First-principles data

AgCr₄SnSe₈ [F-43m] / DFT (r2SCAN) / electric field gradient Vzz at Ag 0.00 ×10²¹ V/m² / electric field gradient Vzz at Cr -1.45 ×10²¹ V/m² / electric field gradient asymmetry η at the chromium nucleus 0.00 / absolute value of the nuclear quadrupole coupling constant of chromium 5.27 MHz / highest-frequency Cr NQR line 2.64 MHz / electric field gradient Vzz at Sn 0.00 ×10²¹ V/m²
LiTl₂InCl₆ [Fm-3m] / hybrid DFT (HSE06) / calculated electronic band gap 4.37 eV
LuCd2SbO6 [R3] / DFT (r2SCAN) / valence-band separation Ev1 − Ev2 0.00 eV
SrTcPH [P4/nmm] / DFT (r2SCAN) / mean Sr Bader volume 18.3 Å^3 / mean Tc Bader volume 16.8 Å^3 / mean P Bader volume 22.7 Å^3 / mean H Bader volume 11.7 Å^3
La4Bi2SeS [Imma] / r2SCAN+rVV10 / calculated band gap including spin-orbit coupling 0.00 eV
Li₂AgZnF₈ [Cmmm] / DFT (r2SCAN) / silver site moment 0.54 Bohr magnetons / zinc site moment 0.09 Bohr magnetons
CuNi₃Se₄ [P-4m2] / DFT (r2SCAN) / g(EF) 0.82 per eV per atom
Sc2Zr5Al [Amm2] / DFT (r2SCAN) / average interband dielectric loss factor ε″ over the 800–2500 nm band 53
TaTe4I [P-1] / r2SCAN+rVV10 / Pugh's ductility index (B/G) 2.04 / vl 2.25 km/s / transverse speed of sound 1.23 km/s / Debye sound velocity vD 1.37 km/s / Debye temperature 127 K / minimum lattice thermal conductivity 0.26 W m⁻¹ K⁻¹
Zr₃FeB₇ [Cmcm] / DFT (r2SCAN) / average volume per atom 10.0 A^3/atom
YCu₈Zn₄ [I4/mmm] / DFT (r2SCAN) / electric field gradient Vzz at Y 2.05 ×10²¹ V/m² / electric field gradient asymmetry η at the yttrium nucleus 0.00 / electric field gradient Vzz at Zn -2.16 ×10²¹ V/m² / electric field gradient asymmetry η at the zinc nucleus 0.01 / absolute value of the nuclear quadrupole coupling constant of zinc 6.37 MHz / highest-frequency Zn NQR line 1.91 MHz
C₅H₆MnN₈ [Fdd2] / r2SCAN+rVV10 shifted to the HSE06 gap / refractive index at 589 nm for light polarized along a 2.18 / refractive index at 589 nm for light polarized along b 1.77 / real part of the refractive index for E ∥ c at 589 nm 1.91
Ti₂VNi₉ [P4/mmm] / DFT (r2SCAN) / heat of formation -0.34 eV atom⁻¹
ZnMnGe₂O₆ [C2/c] / r2SCAN+U / number of electrons in occupied 3d states per Zn atom 9.9 / Zn 3d-band center vs. VBM (occupied states) -5.63 eV / number of electrons in occupied 3d states per Mn atom 5.2 / Mn 3d-band center vs. VBM (occupied states) -2.31 eV / number of electrons in occupied 4s states per Ge atom 0.5 / Ge 4s-band center vs. VBM (occupied states) -8.88 eV
Cs2GaAlSe4 [C2] / r2SCAN+rVV10 shifted to the HSE06 gap / threshold energy for direct absorption of 1 per micrometer 3.98 eV / calculated blueshift of the absorption onset from the bandgap 0.34 eV / threshold energy for direct absorption of 10 per micrometer 4.25 eV / direct absorption coefficient at 589 nm 0.00 per μm / maximum theoretical PV efficiency for a 0.5-micrometer-thick absorber (direct absorption only) 0.1 %
K₂LiInAs₂ [Cmce] / r2SCAN+rVV10 / As 4s-band center vs. VBM (occupied states) -9.80 eV / number of electrons in occupied 4p states per As atom 4.3 / As 4p-band center vs. VBM (occupied states) -1.57 eV